Simulation summary

Formula & Symmetry & System & Functional & Remark & Result \\
\hline
monoclinic ordered Hf$_{0.2}$Ti$_{0.8}$S$_{2}$ & C2/m & biaxially strained by -0.8% in the (001) plane & PBEsol0 & - & computed band gap 1.32 eV \\
tetragonal CuV$_{2}$Si & P4/mmm & using the V$_{2}$CuAl cell parameters & AM05 & - & computed band gap 0.00 eV \\
TiW2CN2 & Amm2 & - & LAK & doubtful: it includes the strain energy of another functional's geometry & formation energy -0.50 eV per atom \\
rhombohedral ordered Ba$_{0.5}$Ca$_{0.5}$S & R$\bar{3}$m & - & AFQMC & - & cohesive energy 4.849 eV/atom \\
tetragonal Al$_{2}$ZnPtY & I4mm & - & r2SCAN+SOC & - & formation energy -0.84 eV per atom \\
tetragonal CoInCu$_{2}$Se$_{4}$ & I$\bar{4}$2m & - & DFT-r2SCAN & without LO-TO splitting & highest zone-center phonon frequency 259 cm⁻¹ \\
tetragonal IrRuYSi$_{2}$ & I$\bar{4}$m2 & - & PET-OMat-S (machine-learned potential) & - & bulk modulus 163 GPa \\
rhombohedral MgCN$_{2}$ & R$\bar{3}$m & - & HSE12 & - & computed smallest direct gap 6.273 eV \\
orthorhombic TlLa$_{2}$Te & Cmcm & - & PET-MAD-S 1.6 (machine-learned potential) & without LO-TO splitting & highest zone-center phonon frequency 140 cm⁻¹ \\
CoPdAgIn & Pmmm & +1.5% shear strain between [001] and [010] & vdW-DF-C09 & doubtful: it relaxed to a cell whose proportions differ from the given one's by over 8% & density of states within about 0.2 eV of the Fermi level 0.936 states/eV per atom; mean Fermi velocity 2.007 10⁵ m/s; spin polarisation near the Fermi level -72.61 %; largest spin moment on one atom 1.132 μB; energy relative to the unstrained cell 0.625 meV/atom; shear stress 0.775 GPa \\
orthorhombic Nb$_{2}$MgO$_{6}$ & Amm2 & - & DFT-r2SCAN & - & lowest optical phonon at the zone centre (negative if imaginary) 63.74 cm⁻¹ \\
tetragonal ScY$_{2}$ZnN & P4/mmm & - & SevenNet-l3i5 (machine-learned potential) & - & volume 20.3 Å³ per atom \\